DFT results

Q: What does r2SCAN0 give for ZrAu<sub>2</sub> in I4/mmm, #139?
A: The net magnetic moment μ is 0.02 μB per atom.